- N-phase NaNbO₃: GGA-PBEsol highest zone-centre vibration of the computed cell 903.0 cm⁻¹